Calculated properties

Formula, Case, Functional, Remark, "Free energy of activation ΔG_act (80 °C, max. rise from reactants or any prior minimum) [kJ/mol]", log10 of the Eyring rate constant per bond (s⁻¹) at 80 °C and 1 M preassociated etchant
aqueous cleavage of the B-O bond of B(OH)2-OSi(OH)3 (a cluster model of borosilicate glass) by F⁻ with NH4⁺, "reactants plus 3 explicit H2O, preformed etchant complex conc. 1 M, associative mechanism", ωB97M-V/SMD//B3LYP-D4, this method missed its lab check; the change with temperature is unreliable, 68.7, 2.7